DFT results

- non-crystalline Ga-Zn oxide of metal composition Ga:Zn = 5:1, O atom (of a hydroxyl; neighbours Ga at 1.89 Å (which has 4 O), Ga at 1.89 Å (4 O); H at 0.973 Å; 0.97 Å from the defect) at interstitial H (charge +1; as a hydroxyl; nearest metals Ga at 2.4 Å, Ga at 2.4 Å, Ga at 2.8 Å, Ga at 3.0 Å and Ga at 3.1 Å): LAK with a full core hole on r²SCAN geometries (remark: such values missed their lab check; a learned potential made the glass) O K-edge absorption onset shift relative to the same atom without the defect 2.46 eV, O K-edge XAS centroid shift vs. the same atom in the defect-free structure 0.73 eV
- CH₃CH₂O on Ir(111) with 2.9 preadsorbed PF₃ per nm², slab cell with a surface area of 1.03 nm²: RPBE//rev-vdW-DF2 (remark: the same calculation in rev-vdW-DF2 missed its lab check on clean surfaces) formation energy relative to CH₄(g), H₂O(g) and H₂(g) 2.72 eV, E_ads − E_ads(clean surface), positive if weaker 0.09 eV
- H-terminated 4H-SiC(0001̄) (one H per top C) with 9.2 H per nm² replaced by Cl, reaction H(surface) + HCl(g) → Cl(surface) + H2(g), 0.98 nm² slab cell: rev-vdW-DF2//r²SCAN+rVV10 (remark: r2SCAN+rVV10 missed its lab check on metals; a rebuilt layer, which a real surface needn't reach; on the hexagonally stacked one of this polytype's two terraces) mean energy change of the reaction on going from zero to this coverage 0.79 eV, interval-averaged reaction energy (coverage from 6.1/nm² to the current coverage) 0.76 eV
- single Co adatom on Ru(0001) with 0.25 ML Cr substituted into the top layer: DFT-PBEsol (remark: the same calculation in r2SCAN+rVV10 missed its lab check on metal adatoms; the added element's arrangement is assumed) Ead, free-atom reference (negative for exothermic adsorption) -4.978 eV